First-principles data

Compound & Symmetry & Functional & Mean density of states in a window of roughly ±0.2 eV centred on E_F [states/eV per atom] \\
\hline
Ca2TiMoO6 & Fm-3m & DFT (r2SCAN) & 0.331 \\